DFT results

- KH4MnO2Cl3 (P-1), neutral K vacancy defect (v_K), 44-atom supercell: PBEsol cell spin magnetic moment 19 Bohr magnetons, maximum site-projected spin moment 4.061 Bohr magnetons
- Na3InP2O8 (C2/m), Si dopant on a P site (Si_P), 1/8 substitution: PBEsol cell spin magnetic moment 0.999 Bohr magnetons, maximum site-projected spin moment 0.371 Bohr magnetons
- Sr2TeBr2 (R-3m), neutral interstitial H (H_i), 35-atom supercell: r²SCAN+D3(BJ) cell spin magnetic moment 1 Bohr magnetons, maximum site-projected spin moment 0.340 Bohr magnetons
- KP2BiSe6 (P2_1), Ge dopant on a Bi site (Ge_Bi), 1/4 substitution: PBEsol (remark: doubtful: it relaxed to a cell whose proportions differ from the given one's by over 8%) cell spin magnetic moment 0.713 Bohr magnetons, maximum site-projected spin moment 0.056 Bohr magnetons
- SnTaNbO6 (Cm), neutral O vacancy defect (v_O) (site 4 of 6), 27-atom supercell: PBEsol+SOC cell spin magnetic moment 1.994 Bohr magnetons, maximum site-projected spin moment 1.176 Bohr magnetons, magnitude of the largest atomic orbital magnetic moment 0.095 Bohr magnetons
- Rb2CdNiF6 (Fm-3m), In dopant on a Ni site (In_Ni), 1/4 substitution: TM (remark: not the ground state; doubtful: the moment doesn't fit the electron count, so bands are partly filled on this k-mesh) cell spin magnetic moment 5.519 Bohr magnetons, maximum site-projected spin moment 1.635 Bohr magnetons
- ZrS3, Cl dopant on a S site (Cl_S) (3-fold site) in a sheet, 4.17% Cl doping: r2SCAN (remark: doubtful) cell spin magnetic moment 0.333 Bohr magnetons, maximum site-projected spin moment 0.184 Bohr magnetons
- spinel Ni2GeO4, Au dopant on a Ge site (Au_Ge), 1/4 substitution: PBEsol cell spin magnetic moment 12.96 Bohr magnetons, maximum site-projected spin moment 1.458 Bohr magnetons
- Na3Ca2TaO6 (Fddd), Cl dopant on an O site (Cl_O) (site 1 of 2), 1/12 substitution: r²SCAN+rVV10 cell spin magnetic moment 1 Bohr magnetons
- InGa6P5As2 (R3m), neutral Ga vacancy defect (v_Ga) (site 1 of 6), 42-atom supercell: BEEF-vdW (remark: doubtful: the moment doesn't fit the electron count, so bands are partly filled on this k-mesh) cell spin magnetic moment 1.398 Bohr magnetons, maximum site-projected spin moment 0.197 Bohr magnetons
- chalcopyrite MgSiAs2, Co dopant on a Si site (Co_Si), 1/10 substitution: PBEsol cell spin magnetic moment 1 Bohr magnetons, maximum site-projected spin moment 0.667 Bohr magnetons
- PbZnS2 (P3m1), neutral Pb vacancy defect (v_Pb) (3-fold site), 32-atom supercell: LDA (remark: doubtful: the moment doesn't fit the electron count, so bands are partly filled on this k-mesh) cell spin magnetic moment 1.671 Bohr magnetons, maximum site-projected spin moment 0.273 Bohr magnetons
- Ca6ZrSe8 (Fm-3m), neutral antisite Zr on the Ca sublattice (Zr_Ca), 30-atom supercell: PBEsol (remark: doubtful) cell spin magnetic moment 0.163 Bohr magnetons, maximum site-projected spin moment 0.063 Bohr magnetons
- CaSiN2 (I-42d), neutral Ca vacancy defect (v_Ca), 64-atom supercell: r2SCAN cell spin magnetic moment 2 Bohr magnetons, maximum site-projected spin moment 0.150 Bohr magnetons
- Sn3Si4Ge7 (R3), neutral Si vacancy (site 1 of 2), 28-atom cell: HSE06 (remark: doubtful) cell spin magnetic moment 0.500 Bohr magnetons, maximum site-projected spin moment 0.149 Bohr magnetons
- Ga5Al3P5As3 (P1), neutral Ga vacancy defect (v_Ga) (site 3 of 5), 32-atom supercell: PBEsol+D3(BJ) (remark: doubtful: the moment doesn't fit the electron count, so bands are partly filled on this k-mesh) cell spin magnetic moment 0.554 Bohr magnetons, maximum site-projected spin moment 0.064 Bohr magnetons